optB86b-vdW predicts that Sr2InO3F (No. 129) (remark: doubtful: it includes the strain energy of another functional's geometry) has an enthalpy of formation of -2.75 eV/atom.

WC gives Y6WO12 (R-3) (remark: doubtful: it includes the strain energy of another functional's geometry) an enthalpy of formation of -3.54 eV/atom. In the lab, it shows a formation enthalpy of -6694 kJ/mol, or -3.6515 eV/atom.

SevenNet-l3i5+D3(BJ) (machine-learned potential) predicts that As2SSe2 (No. 166) has an enthalpy of formation of -0.17 eV/atom.

LDA predicts that WTi2Si6 (No. 21) (remark: doubtful: it includes the strain energy of another functional's geometry) has an enthalpy of formation of -0.60 eV/atom.